First-principles data

DFT-PBEsol run on ScZnIn [P-62m, no. 189], (10-10) surface plane, 19.7 Å film finished: work function Φ = 4.0 eV
r2SCAN+D3(BJ)-ATM run on Ba2PtGa [R3m, no. 160], (11-20) surface plane, 6.7 Å film finished: work function Φ = 2.4 eV
DFT-PBEsol run on L12 TaRh3 [Pm-3m], (111) surface, 8.9 Å film finished: surface energy per unit area = 2.8 J/m^2
rev-vdW-DF2 run on Ir6Zn5Ge [Cmmm, no. 65], neutral Ge on the Zn site (site 3 of 3), 36-atom cell, from the pure elements (remark: doubtful: it includes the strain energy of another functional's geometry) finished: E_form = -0.3 eV
r2SCAN+rVV10 run on NbW3S6Se2 [P-6m2, no. 187], neutral W vacancy (site 2 of 2), 36-atom cell finished: average displacement of first-nearest-neighbor atoms away from the defect site = 0.040 Å, maximum atomic displacement in the host lattice = 0.321 Å
DFT-HSE06 run on ordered Mg2Sn1.5Ge1.5O8 [P3m1, no. 156], neutral H interstitial defect, 26-atom cell, from the pure elements (remark: doubtful: it includes the strain energy of another functional's geometry) finished: E_form = 1.3 eV
r2SCAN-L run on La2Ir4InAs3 [P-4m2, no. 115], As-site Ge (8-fold site), 1 in 12 (remark: doubtful: it includes the strain energy of another functional's geometry) finished: substitutional energy = 0.0 eV
DFT-PBEsol run on Al6As5P [Cm] finished: bulk modulus K = 75 GPa
DFT-PBEsol run on Rh4PtGa5 [P4/mmm, no. 123], neutral C interstitial defect, 40-atom cell, from the pure elements finished: E_form = 3.1 eV
SCAN run on Na2MnBr2Cl2 [Pmm2, no. 25] finished: magnetization M = 0.7 μB per atom
SevenNet-l3i5 (machine-learned potential) run on AuGaTe2 [I-42d, no. 122], neutral Au vacancy, 32-atom cell, from the pure elements finished: E_form = 0.2 eV
AM05 run on CoPt2Cu [R3m, no. 160] finished: magnetization M = 0.6 μB per atom
r2SCAN+SOC run on Mg3Y3PtCuZn [P3, no. 143], neutral Mg vacancy, 27-atom cell, from the pure elements (remark: doubtful: it includes the strain energy of another functional's geometry) finished: E_form = 1.7 eV
DFT-HSE06 run on beta-Mn-type Mo3Al2C, Al-site Pt, 6.25% Pt (remark: doubtful: the cells may differ in a second way, such as a distortion that only some of them made, so their differences needn't come from the stated change) finished: electronic density of states near the Fermi level (within about 0.4 eV) = 0.453 states/eV per atom
DFT-r2SCAN run on Zr3NbC2N2 [R-3m, no. 166], (11-20) surface plane, 6.4 Å film finished: work function Φ = 3.2 eV
DFT-PBEsol run on Na4MoN2SO [P1, no. 1] (remark: doubtful: the cell and its end members may not have kept one structure) finished: ΔH_mix relative to Na4MoN2O2 (P-1) and Na4MoN2S2 (P-1) = 7.256 meV/atom